Calculated properties

r2SCAN run on CW2 (P-31m, trigonal), Re_i diffusion (remark: not checked against measurements) finished: in-plane migration barrier, (001) plane = 0.54 eV, migration barrier in all three dimensions = 1.58 eV, highest saddle-point energy along the Re diffusion path relative to bulk Re = 6.73 eV
HSE06 run on Ge vacancy near the interface between SiO2 and relaxed Si0.25Ge0.75(001), 6.1 Å into the Si0.25Ge0.75 from interface 2, at a site bonded to 3 Ge + 1 Si (remark: one site in one model; a nearby site is lower; a lower state of another sort isn't counted; this method missed its lab check) finished: trap energy ET − EV for the -1/-2 transition, with respect to the Si0.25Ge0.75 valence band = 0.61 eV, depth of the (-1/-2) level below the Si0.25Ge0.75 conduction band minimum = 0.22 eV, ε(-1/-2) − E_VBM, a-SiO2 = 4.98 eV, EC − Et (-1/-2, a-SiO2) = 2.49 eV, trap energy ET − EV for the -2/-3 transition, with respect to the Si0.25Ge0.75 valence band = 0.80 eV, depth of the (-2/-3) level below the Si0.25Ge0.75 conduction band minimum = 0.03 eV
rev-vdW-DF2 run on atomic H adsorbed on Al-terminated θ-CuAl2(001) precovered with 13.7 H per nm², 1.83 nm² cell (remark: the surface itself rearranges; may include a further rebuilding of the surface) finished: net atoms-in-molecules (AIM) charge of the adsorbate = -0.47 e, work function change upon adsorption, ΔΦ = -0.07 eV, highest harmonic wavenumber of the adsorbate = 1509 cm^-1
r2SCAN run on CSi (F-43m, cubic), Sn on Si's site at the C core of the 90° Shockley partial, Burgers vector 1/6⟨112⟩, line along ⟨110⟩, glide plane (111), core structure: glide set, with the double-period reconstruction, one defect per 12.3 Å of line (remark: this method missed its lab check in Si) finished: binding energy to the dislocation in charge state 0 (positive = attractive) = 1.02 eV
HSE06 run on C replacing Si near the SiO2/4H-SiC interfaces on both polar faces (model 3), 1.6 Å into the 4H-SiC from interface 2, the C face, (000-1), of 4H-SiC against SiO2, at a site bonded to 4 C (remark: one site in one model; this method missed its lab check) finished: position of the +2/0 charge transition level relative to the valence-band maximum of 4H-SiC = 0.14 eV, (+2/0) level below EC of 4H-SiC = 2.99 eV, ε(+2/0) − E_VBM, a-SiO2 = 2.80 eV, EC − Et (+2/0, a-SiO2) = 4.67 eV
rev-vdW-DF2 run on clean platinum (111) surface, ordered monolayer of the phosphonic acid C8H19O3P (R-PO(OH)2 → RPO3H* + ½ H2, R = octyl), 5 molecules per nm², 1 per cell (remark: not checked against measurements) finished: work function Φ of the uncoated substrate = 5.98 eV
PBEsol ΔSCF on r²SCAN+rVV10 geometries run on pristine AlN(10-10), Si atom (in C2H8NSi; bonded to 2 H and N, and to N of the surface) of reacted SiH3(NMe2) (split into C2H8NSi (on Al and N) and H (on Al)), coverage 1.08 per nm² (remark: its lab check passed, but had no case like this; other products may be lower) finished: Si 2p3/2 core ionization energy (relative to the vacuum level of the surface with no adsorbate, calibrated using one experimental peak) = 106.30 eV
HSE06 + one-dimensional multiphonon theory run on 3C-GaP, Sb incorporated on the Ga sublattice (SbGa), net spin 0 μB at charge +2 and 1 μB at charge +1 (remark: other routes probably dominate; such values missed their lab check badly, and real capture can be far faster) finished: σp(T = 300 K) for direct multiphonon capture of a hole at a defect of charge +1 = 3.7e-24 cm², σp(T = 450 K) for direct multiphonon capture of a hole at a defect of charge +1 = 2.1e-22 cm², hole trapping coefficient at room temperature via direct multiphonon emission, trap charge state +1 prior to capture = 5.2e-17 cm³/s, activation energy of the hole capture cross section near 300 K for charge state +1 = 0.26 eV
PBE0-D3(BJ)/SMD//B3LYP-D4 run on wet-chemical oxidation of the Ge-Ge bond in the germanium model cluster Ge(GeH3)2(OH)-GeH3 by aqueous H2O2 containing F⁻, 3 further explicit waters, etchant at 1 mol/L, its parts already together, multistep oxidation (remark: this method missed its lab check; ωB97M-V's barriers for Ge and SiGe are far above those from measured etch rates) finished: effective activation Gibbs energy at 25 °C (maximum rise above the lowest preceding minimum, reactants included) = 113.3 kJ mol⁻¹, log10 of the Eyring rate constant per bond (s⁻¹) at 25 °C and 1 M preassociated etchant = -7.0
HSE06 run on diamond-cubic Ge (Fd-3m), Hg on Ge's site, at the measured lattice, charge -1, spin 1/2, about Cs symmetry, nucleus: Ge with 4 Ge at 2.43 to 2.46 Å, 6.26 Å from the atom with the most spin (remark: probably depends on the cell's size; sensitive to the k-mesh) finished: Voronoi spin population of the atom = 0.016 electrons, atomic s spin population ρs (PAW sphere) = 0.001 electrons, site-projected net spin of p character (PAW sphere) = 0.010 electrons
G0W0@ωB97X-D3(BJ)//ωB97X-D3(BJ) run on gaseous FeBr(CO)2, name: bromodicarbonyliron (remark: not checked against measurements; a ground state's spin is unsure) finished: BE of occupied level 1 (levels counted from the highest, degeneracies grouped) = 7.9 eV, BE of occupied level 2 (levels counted from the highest, degeneracies grouped) = 8.3 eV, BE of occupied level 3 (levels counted from the highest, degeneracies grouped) = 9.0 eV, BE of occupied level 4 (levels counted from the highest, degeneracies grouped) = 9.6 eV, BE of occupied level 5 (levels counted from the highest, degeneracies grouped) = 9.6 eV, BE of occupied level 6 (levels counted from the highest, degeneracies grouped) = 9.8 eV
LDA run on ML TaOBr2 (structure type: NbOI2), in a form with no polar shift, on its own relaxed lattice (remark: not checked against measurements; it has no polar well) finished: energy change on going from the polar form to this one = 0.0 meV per 8-atom cell
LAK on r²SCAN geometries run on amorphous In-Zn oxide (In:Zn = 1:1), O atom (bonded to 3 In and 1 Zn at 2.05 to 2.22 Å), defect-free, quenched sample 6 (remark: such values missed their lab check; a learned potential made the glass; the sign means little, as η is near 1) finished: ¹⁷O QCC (C_Q) = -2.82 MHz
rev-vdW-DF2 run on the reaction MoOBr3* → MoBr3* + O* on Si-terminated hexagonal MoSi2(10-11) (remark: this method missed its lab check; the surface itself rearranges; further bonds break past the saddle) finished: Ea from the adsorbed reactant = 0.88 eV
optB86b-vdW on r²SCAN geometries run on AlRu (Pm-3m, cubic), In incorporated on the Al sublattice (InAl), rich limits set by the pure elements or spontaneous vacancies, ignoring other compounds (remark: not checked against measurements) finished: In impurity formation energy in the Ru-rich limit, referenced to bulk In = 0.78 eV, In impurity formation energy in the Al-rich limit, referenced to bulk In = 2.04 eV
HISS run on near-interface O vacancy complexed with 2 H atoms for SiO2 on the polar faces of GaN, 0.7 Å into the amorphous SiO2 from interface 1, the Ga face, (0001), of GaN against SiO2 (remark: one site in one model; not checked against measurements) finished: passivation reaction energy relative to H2 molecules, with the Fermi level at GaN midgap (negative if exothermic) = -1.62 eV
harmonic transition-state theory on RPBE//rev-vdW-DF2 run on the reaction Si2Cl6* → SiCl2SiCl3* + Cl* on Si-terminated PtSi(011) (axes b < a < c) precovered with 5.1 F per nm², 1.58 nm² cell (remark: the layer rearranges into a higher form than its reference, and a lower one may exist; may be too fast, as any rise to the separated fragments isn't counted) finished: log10 of the reactive uptake coefficient at 300 °C, excluding site blocking by the layer = -41.5
RPBE run on SiO2-covered Si(110) capped with HfO2, Si dangling bond (backed by three Si, a centre of the Pb family) near the interface, 0.6 Å into the Si from interface 4, the lower (110) face of Si against SiO2, total charge 0, reaction: Si• + H2 → Si-H + H (remark: one path at one site in one model; the released atom ends up bonded, not free; the same calculation in HSE06 missed its lab check) finished: energy barrier from the initial state to the transition state = 0.83 eV, energy of the transition state relative to the final state = 0.53 eV, ΔE_rxn = 0.30 eV
r²SCAN with semicore states run on non-crystalline In–Ga–Zn oxide with [In]:[Ga]:[Zn] = 10:1:1, O atom (bonded to 2 In, 1 Ga and 1 Zn at 1.84 to 2.27 Å), defect-free, quenched sample 5 (remark: such values missed their lab check; a learned potential made the glass) finished: ¹⁷O QCC (C_Q) = -3.60 MHz
r²SCAN-D4//ωB97X-D3(BJ) run on the gas-phase silylation MoOF4 + Si2Cl6 → MoO(SiCl3)F3 + SiCl3F (remark: not checked against measurements) finished: ΔH of reaction at 298 K = -29.3 kJ mol⁻¹
HSE06 on r²SCAN geometries run on indium zinc oxide (amorphous, 1 In per 2 Zn), O atom (bonded to 1 In and 3 Zn; 3.40 Å from the defect) at an O vacancy (charge +2; the missing O was bonded to 1 In and 3 Zn; nearest metals Zn at 2.5 Å, In at 2.8 Å, Zn at 2.9 Å, Zn at 3.0 Å and Zn at 3.1 Å) (remark: such values missed their lab check; a learned potential made the glass) finished: ¹⁷O QCC (C_Q) = 2.02 MHz
r2SCAN run on alpha-quartz O2Si (P3_221, trigonal), Zr-H pair (Zr_Si–H_i), net spin 1 μB at charge 0 and 0 μB at charge -1, in a metastable form at charge 0 (remark: one charge is never the lowest (negative U); one vibration describes it poorly; such barriers missed their lab check, and real ones can be far lower) finished: ΔEb for electron capture, q = 0 (classical, from potential energy curves along the configuration coordinate) = 0.09 eV, Marcus-theory energy barrier to electron capture, initial charge 0 = 0.12 eV, classical hole capture barrier at charge -1 from the configuration coordinate diagram = 0.57 eV, Marcus activation energy for hole capture by the defect in charge state -1 = 0.06 eV
RPBE on r²SCAN+rVV10 geometries run on shorted Hf0.5Zr0.5O2-based FeCAP (Pca21 phase, (001) orientation) with Ni(001) electrodes, 8 cation planes thick, ordered alloy, fcc Ni strained to fit the film, abrupt single-domain model, polarization counted from cubic fluorite (remark: the same calculation in r2SCAN+rVV10 missed its lab check; includes any change in the interface's bonding) finished: change in electron barrier height on polarisation reversal (pointing away from the electrode minus towards it) = -0.45 eV
binary-encounter-Bethe (BEB) theory on G0W0 levels//ωB97X-D3(BJ) run on gaseous TiF4(NHMe2), name: (dimethylamine)tetrafluorotitanium (remark: not checked against measurements) finished: total electron impact ionisation cross-section at 100 eV = 15.9 Å², total electron impact ionisation cross-section at 200 eV = 13.9 Å², total electron impact ionisation cross-section at 500 eV = 8.85 Å², total electron impact ionisation cross-section at 1000 eV = 5.55 Å²